Calculated properties

Task: estimate the HISS+SOC result for ordered WS1.5Te0.5 in Pm, no. 6.
Answer: theoretical band gap 1.30 eV

Task: estimate the DFT-r2SCAN result for barium aluminum tantalate in Fm-3m, no. 225 (at 10 GPa).
Answer: cell volume per atom 12.1 Å3/atom

Task: estimate the DFT-HSE06 result for TiNbMoSi in P4mm, no. 99 (remark: without LO-TO splitting).
Answer: highest Γ-point phonon frequency 314 1/cm

Task: estimate the DFT-PBEsol result for Mg3HgS2Se2 in Pmm2.
Answer: bulk elastic modulus 53 GPa

Task: estimate the DFT-r2SCAN result for Fe2Pd3Zn in P4/mmm, no. 123 (remark: without LO-TO splitting).
Answer: highest Γ-point phonon frequency 246 1/cm

Q: What does DFT-PBEsol give for Zr4B2SbS in P-6m2, no. 187 (remark: without LO-TO splitting)?
A: The highest Γ-point phonon frequency is 550 1/cm.

Task: estimate the DFT-HSE06 result for KNa2TlBrCl3 in Pm, no. 6.
Answer: shortest Br–neighbor distance in the first coordination shell 2.998 Å and longest Br bond length in the first coordination shell 3.260 Å

Task: estimate the DFT-r2SCAN result for RhCu2In in I-4m2, no. 119.
Answer: theoretical band gap 0.00 eV